First-principles data

crystal & symmetry & case & method & remark & result & measured \\
\hline
TaRuBi & F-43m & on the lattice of TaRuSb & HSE06 & - & computed Eg 1.40 eV & - \\
LiY2AuO2Te2 & #115 & uniaxial strain ε = +2.4% along [100] & HSE06 & - & cell volume per atom 19.9 Å³ per atom & - \\
Ga4BP4Sb & #160 & at 9 GPa & r²SCAN & - & cell volume per atom 18.3 Å³ per atom & - \\
γ-tungsten(VI) oxide & - & uniaxial strain ε = -3% along [100] & HSE06 & - & computed Eg 3.11 eV & WO3 (P21/c): band gap 2.8 eV (n-type) \\
Rb2InAlS4 & #10 & - & PBEsol & - & cell volume per atom 23.1 Å³ per atom & - \\
MgZn3Se2STe & #8 & - & r²SCAN & without LO-TO splitting & highest phonon wavenumber at q = 0 (without LO–TO splitting) 332 cm⁻¹ & - \\
Zr4Cu3In & #123 & - & r²SCAN & - & enthalpy of formation -0.13 eV atom⁻¹ & - \\
γ′-trinickel aluminide & #221 & +0.8% biaxial strain parallel to (001) & PBEsol & - & computed Eg 0.00 eV & unstrained Ni3Al (Cu3Au type, Pm-3m): band gap 0 eV (a metal, no gap) \\
Ga6NP5 & #25 & - & v2-sregTM & - & direction-averaged hole mass mh (harmonic mean) 0.331 mₑ & - \\
Na2CdSiS2Se2 & Fmm2 & - & r²SCAN & without LO-TO splitting & highest phonon wavenumber at q = 0 (without LO–TO splitting) 490 cm⁻¹ & - \\
In4AlGaP4Sb2 & #1 & - & HSE06 & - & computed Eg^dir 0.824 eV & - \\
CrMoSi4C6 & P3m1 & - & PBEsol & - & mean density of states in a window of roughly ±0.4 eV centred on EF 0.286 states/eV per atom; spin polarization near EF 15.16 %; highest spin magnetic moment among all atomic sites 1.674 μ_B & - \\
In5AlN6 & #157 & - & HSE06 & - & cell volume per atom 14.5 Å³ per atom & - \\
Ga7N2P2As3 & R3m & -0.75% biaxial strain in the (0001) plane & r²SCAN & - & lattice constant a 3.723 angstrom; cell length c 64.58 angstrom; volumetric mass density 5.160 g/cm^3; average nearest-neighbor distance 2.207 angstrom; smallest first-neighbour distance of gallium 1.943 angstrom; maximum distance from Ga to its first-shell neighbors 2.439 angstrom & - \\
BaRh2Ga3 & #191 & - & r²SCAN & - & cell volume per atom 19.4 Å³ per atom & - \\
Al5N2P2Sb & #160 & uniaxial strain ε = +1.5% along [11-20] & HSE12s & - & cell volume per atom 17.2 Å³ per atom & - \\